{"compound": "BiRhTe", "space_group": "Pca21", "method": "GGA-PBE", "E_f [eV atom⁻¹]": -0.35}
{"compound": "B2HNO2", "space_group": "Cc", "method": "HSE06", "E_f [eV atom⁻¹]": -1.70}